Ta5Ru [C2/m, #12] by DFT (r2SCAN) => volume 17.1 Å3/atom
Hf2WPd [P4/mmm], +4.5% uniaxial strain along [110], other dimensions held by DFT (PBEsol) (remark: without LO-TO splitting) => highest-frequency Γ mode without LO–TO splitting 160 cm^-1
YScCS [P63mc, #186] by mBEEF => formation energy per atom -1.47 eV atom⁻¹
CsNaMg2SbAs [Imm2] by PET-MAD-S 1.6 (machine-learned potential) => bulk modulus B_0 21 GPa
Lu2InF7 [Cmmm, #65] by DFT (PBEsol) => volume 16.2 Å3/atom
Be2SbN3 [Cmc21, #36] by DD-RSH-CAM => computed E_g (direct) 3.569 eV
InAl2P3 [I-4m2, #119], P = 4 GPa by PET-OMAD-S (machine-learned potential) => volume 21.0 Å3/atom
Mg2CdZnO4 [P-42m] by r2SCAN+D3(BJ)-ATM => lowest Γ-point phonon frequency excluding acoustic modes (imaginary reported as negative) 110.0 cm^-1, direction-averaged optical dielectric constant 3.678, polarization-averaged long-wavelength refractive index 1.918